Calculated properties

In4 Pd15 Zr1 [No. 123] / DFT (r2SCAN) / mean Bader charge on zirconium atoms 1.83 e / mean Bader charge on palladium atoms -0.35 e / mean Bader charge on indium atoms 0.84 e